DFT results

With RPBE + defect scattering theory, we obtain for a vacant aluminum site paired with the oxygen interstitial in Al8Mo3 in C2/m, #12 (Al vacancy on Wyckoff 4i, NN Mo at 2.55 Å, β = 101°) (remark: not checked against measurements; only the initial slope, as a whole at.% may add far less; may not be converged with the cell's size) a direction-averaged residual resistivity per atomic percent in the dilute limit of 3990 μΩ cm per at.%. With r2SCAN with HSE06 band edges, we obtain for the nickel interstitial in rhombohedral LaAlO3 (best-case growth conditions for incorporation, μ_Ni = 0 eV with the elemental standard state as zero) (remark: a lower state may be missing; the defect may not keep this charge in a larger cell; an unsure finite-size correction; not checked against measurements) a defect formation energy of the +4 charge state for E_F at the valence band edge of -1.11 eV. With r²SCAN, we obtain for an O atom (bonded to 3 In; 2.28 Å from the defect) at an O vacancy (charge +2; the missing O was bonded to 3 In; nearest metals In at 1.9 Å, In at 2.1 Å, In at 3.0 Å, In at 3.6 Å and In at 3.7 Å) in amorphous In-Zn oxide (In:Zn = 5:1) (remark: such values missed their lab check; a learned potential made the glass; includes a lasting rearrangement of the glass) an electric quadrupole coupling constant C_Q of the O-17 nucleus of 5.64 MHz and an EFG asymmetry parameter η of 0.58. With r2SCAN with half a core hole, we obtain for an O atom (neighbours Ga at 1.86 Å (which has 4 O), Ga at 1.90 Å (4 O), Ga at 1.92 Å (4 O); 3.82 Å from the defect) at an O vacancy (charge +2; the missing O was bonded to 1 In and 2 Ga; nearest metals In at 1.9 Å, Ga at 2.0 Å, Ga at 2.6 Å, Ga at 2.7 Å and In at 3.3 Å) in non-crystalline In-Ga oxide of metal composition In:Ga = 1:5 (remark: such values missed their lab check; a learned potential made the glass; includes a lasting rearrangement of the glass) an O K-edge absorption onset shift relative to the same atom without the defect of 0.73 eV and a shift in the center of gravity of the O K-edge absorption relative to the same atom without the defect of -0.07 eV. Calculations on an O atom (bonded to 3 In; to 3 In and 1 Zn without the defect; 3.95 Å from the defect) at interstitial H (charge -1; as a hydroxyl; nearest metals Zn at 2.5 Å, Zn at 2.6 Å, Zn at 2.7 Å, Zn at 2.7 Å and Zn at 2.8 Å) in non-crystalline In-Zn oxide of metal composition In:Zn = 1:3 with r²SCAN (remark: not checked against measurements; a learned potential made the glass; it may ionize in a larger cell; metals trap two of the electrons, and in HSE06 such forms are almost never as stable as charge +1; includes a lasting rearrangement of the glass; without the cell's charged background, about 0.2 eV higher per unit of positive charge; with the core hole its sign may differ) yield a ΔE_B(O 1s, initial state) with respect to the pristine-film O average of -0.83 eV and an initial-state contribution to the O 1s binding energy shift, referenced to the same atom with no defect present of -0.36 eV. Calculations on a nitrogen interstitial paired with substitutional germanium on the aluminum site in wurtzite AlN in P63mc, #186 (charge -1, spin 1/2, about Cs symmetry, nucleus: N with 3 Al at 1.87 to 1.89 Å and 1 Ge at 1.96 Å, 1.96 Å from the atom with the most spin, mean of 2 alike) with DD-PBE0 on HSE06 geometries (remark: this charge is never the stable one) yield an a_iso(¹⁴N) of 51.2 MHz, a ¹⁴N dipolar HFCC A_dip (A∥ = A_iso + 2A_dip) of 6.01 MHz, a ¹⁴N quadrupole coupling constant e²qQ/h of 1.37 MHz and an atomic spin population (Voronoi partitioning) of 0.127 electrons. With r2SCAN+rVV10, we obtain for the etch step (*Ge)(*GeH)2Ge• + BCl3(g) → (*Ge)(*GeH)2GeCl + BCl2(g) (the dangling bond taking Cl from BCl3) on H/Ge(110) at a coverage of one H on every top-layer Ge atom (simulation box with 1.36 nm² in-plane area) (remark: its k-points omit Γ, so the gap may be too wide) a highest occupied orbital energy of the initial slab on the absolute vacuum scale of -4.88 eV, a slab LUMO energy vs. vacuum before the reaction step of -4.07 eV and a vacuum-referenced energy of the slab's highest occupied state after reaction and desorption of any volatile product of -5.20 eV. Calculations on the etch step (*Si)2SiCl2 → the surface without it + SiCl2(g) (SiCl2 leaving; once the site has reacted with 1 HCl) on Cl-terminated Si0.5Ge0.5(100)-(2×1) with one Cl per dimer atom (at the Si that starts bonded to Cl at 2.06, Cl at 2.07, Si at 2.36 and Si at 2.38 Å, whose 2.36 Å bond breaks, whose 2.38 Å bond breaks, 1.22 nm² cell) with r2SCAN+rVV10 (remark: includes the strain of a crowded layer; its k-points omit Γ, so the gap may be too wide; one random arrangement of the alloy; other bonds change too) yield a vacuum-referenced energy of the slab's highest occupied state after reaction and desorption of any volatile product of -6.32 eV and a lowest unoccupied eigenvalue of the reacted slab, referenced to the vacuum level, with no gas-phase products present of -5.59 eV. Calculations on the etch step (*N)2SiF2 + HF(g) + H2O(g) → (*N)SiF3 + *NH + H2O(g) (HF breaking the Si-N back bond, with H2O as the proton's relay; once the site has reacted with 1 HF) on amorphous Si3N4 with 4.3 NH2 and 4.3 NH per nm² (at the Si that starts bonded to F at 1.59, F at 1.60, N at 1.71 and N at 1.73 Å, whose 1.71 Å bond breaks, 1.16 nm² cell) with rev-vdW-DF2//r2SCAN+rVV10 (remark: r2SCAN+rVV10 missed its lab check on barriers; its edge-sharing tetrahedra may be unusually reactive; one patch of a glass that a learned potential made; one site of one small amorphous model; the surface is metastable, as it has a lower form) yield an E(TS) − E(separated reactants) of 0.10 eV and a backward activation energy E_a,b (adsorbed products as reference) of 1.30 eV. Calculations on the intermediate in the aqueous cleavage of the Si-O bond of Si(OH)2-O in the ring Si(OH)2O(SiH2O) (a cluster model of strained SiO2) by water (helped by NH3) (3 further explicit waters, etchant at 1 mol/L, associative path; at this point: adduct) with B3LYP-D4/C-PCM yield a length of the Si–O bond to the leaving group of 2.000 Å. With RPBE on r2SCAN geometries, we obtain for Re on Ru's site in amorphous Ru50Zr50 (mean over sites) (remark: not checked against measurements; a learned potential made the glass) an energy of substitution with Re and Ru chemical potentials taken from the bulk elements of 0.93 eV. Calculations on CH3CH(CH2)CH3* → CH3C(CH2)CH3* + H* on η2-CuAl(001) (Al/Cu-terminated, axis convention b < c < a) with RPBE//rev-vdW-DF2 (remark: not checked against measurements) yield an energy change of the surface reaction, each species adsorbed on its own of 0.48 eV.